DFT results

At the r2SCAN meta-GGA level, the (010) surface plane of GaZn₃Cu (space group Cmcm) (11.5 Å film) (remark: doubtful) shows a density of states within about 0.2 eV of the Fermi energy of 0.307 states/eV per atom.
According to HSE06 hybrid DFT, Y₃PSe₂ (space group P-3m1) has a density of states within about 0.2 eV of the Fermi energy of 0.332 states/eV per atom.
According to vdW-DF-C09, the (110) surface plane of Au₄Nb (space group I4/m) (4.5 Å film) has a density of states within about 0.2 eV of the Fermi energy of 0.928 states/eV per atom.
According to r2SCAN meta-GGA, the (101) surface plane of GaZnHf₄ (space group P4/mcc) (6.1 Å film) has a density of states within about 0.2 eV of the Fermi energy of 0.934 states/eV per atom.
At the r2SCAN meta-GGA level, Mo₄WNb (space group Cmm2) shows a density of states within about 0.2 eV of the Fermi energy of 0.472 states/eV per atom.
At the HSE06+D3(BJ) level, InSb₂Se (space group R3m) shows a density of states within about 0.2 eV of the Fermi energy of 0.341 states/eV per atom and a ⟨vF⟩ of 6.493 10⁵ m/s.
At the DFT (PBEsol) level, the (11-20) surface plane of Al₂Ta₃ZrC₂ (space group P3m1) (6.2 Å film) shows a density of states within about 0.2 eV of the Fermi energy of 0.644 states/eV per atom.
At the MS1 level, Zn₂Ag₂SrBa (space group P-3m1) shows a density of states within about 0.2 eV of the Fermi energy of 0.610 states/eV per atom.
At the r2SCAN meta-GGA level, the (100) surface plane of CuAgMg₄ (space group I422) (9.7 Å film) (remark: doubtful) shows a density of states within about 0.2 eV of the Fermi energy of 0.386 states/eV per atom.
According to r2SCAN+D3(BJ), the (110) surface plane of SnPd₇P₂ (space group Fmmm) (4.0 Å film) (remark: doubtful) has a density of states within about 0.2 eV of the Fermi energy of 0.442 states/eV per atom.
According to r2SCAN meta-GGA, Cu₅NiPt₂ (space group R3m) has a density of states within about 0.2 eV of the Fermi energy of 0.474 states/eV per atom, a spin polarisation of the electronic states near the Fermi level of -30.03 % and a maximum site-projected spin moment of 0.898 μ_B.
According to r2SCAN meta-GGA, the (11-20) surface plane of MoW₂TaP₄ (space group P-6m2) (4.8 Å film) has a density of states within about 0.2 eV of the Fermi energy of 0.389 states/eV per atom.
At the DFT (PBEsol) level, a (010)-cut slab of Ag₆La₅Sr (about 8 Å thick ({110} on the underlying cubic axes), with Mg for the outermost Ag) (remark: doubtful) shows a density of states within about 0.2 eV of the Fermi energy of 1.378 states/eV per atom.
At the DFT (PBEsol) level, the (100) surface of MgZr2Sn (space group I4/mmm) (8.6 Å film) shows a density of states within about 0.2 eV of the Fermi energy of 0.921 states/eV per atom.
At the r2SCAN+SOC level, the (10-10) surface plane of GaIn₂Mg₆ (space group P-62m) (13.9 Å film) (remark: doubtful: the k-mesh, or the interpolation on it, may be too coarse) shows a density of states within about 0.2 eV of the Fermi energy of 0.268 states/eV per atom.
According to DFT (PBEsol), the (001) surface of LaAlGe2 (space group Cmcm) (7.1 Å film) (remark: doubtful) has a density of states within about 0.2 eV of the Fermi energy of 0.354 states/eV per atom.